| crystal | space group | system | method | remark | result |
|---|---|---|---|---|---|
| Rb₂NaCdF₆ | No. 225 | - | PBEsol | - | bulk modulus 38 GPa |
| FePb₂ | No. 69 | - | PBEsol | - | net moment 0.00 μB/atom |
| BaSr₅Si₂O₁₀ | No. 42 | -3.6% biaxial strain in the (001) plane | PET-OMAD-S (machine-learned potential) | - | volume 14.0 Å³/atom |
| Mg₃Cd₂ZnS₆ | No. 115 | - | PBEsol | - | elastic Debye temperature 283.6 K |
| CdPbSnSe₂Te | No. 44 | - | r2SCAN | doubtful: the cell and its end members may not have kept one structure | energy of mixing from Pb2SnSe2Te and Cd2SnSe2Te in the Immm structure 8.043 meV/atom |
| Sr₄ZnIn | No. 123 | - | HSE12s | - | density of states within about 0.2 eV of the Fermi level 0.733 states/eV per atom |
| CaLa2CoNi | Pm | - | HSEsol | - | density of states within about 0.4 eV of the Fermi level 0.629 states/eV per atom |
| NbMn4Pb | F-43m | - | HSE06 | - | calculated band gap 0.00 eV |
| ZrPtSe₂Te₂ | No. 156 | - | HSE06+D3(BJ) | - | volume 23.5 Å³/atom |
| Cd₃Mg₃S₅Te | No. 156 | - | rev-vdW-DF2 | - | volume 25.5 Å³/atom |
| LiZn2GaPb | I-4m2 | - | LDA | - | calculated band gap 0.00 eV |
| Hf2TiRu3Fe3Ge3 | Imm2 | - | SevenNet-0 (machine-learned potential) | - | lowest optical phonon at the zone centre (negative if imaginary) 41.65 cm⁻¹ |
| Ga₂Se₂Te | No. 109 | -2% uniaxial strain along [001] | r2SCAN | without LO-TO splitting | top optical phonon 286 cm-1 |
| B₆O | No. 166 | at 4 GPa | PBEsol | - | lowest optical phonon at the zone centre (negative if imaginary) 374.0 cm⁻¹; mean lattice thermal conductivity at 300 K 257.2 W/(m K); lattice thermal conductivity across the c axis at 300 K 282.2 W/(m K); lattice thermal conductivity along the c axis at 300 K 207.0 W/(m K); mean lattice thermal conductivity at 300 K with a single isotope of each element 295.5 W/(m K) |
| InGaPAs | No. 25 | -2.4% uniaxial strain along [001] | MN15 | - | calculated band gap 2.46 eV |
| Ge₂Sn₅Si | No. 35 | -1.5% biaxial strain in the (001) plane | PBEsol | - | lowest optical phonon at the zone centre (negative if imaginary) 38.79 cm⁻¹ |